First-principles data

- reaction C2H2* + O* → CHC* + OH* on the Ru(0001) surface: r²SCAN+rVV10//rev-vdW-DF2 (remark: not checked against measurements) reaction energy relative to isolated adsorbed species, without coadsorbate interactions 0.65 eV
- N2H4* → NH2NH* + H* on Cp-precovered Mo(110) (2.3 Cp/nm²), surface cell area 1.75 nm²: r²SCAN+rVV10//rev-vdW-DF2 (remark: not checked against measurements) reaction energy relative to isolated adsorbed species, without coadsorbate interactions -1.58 eV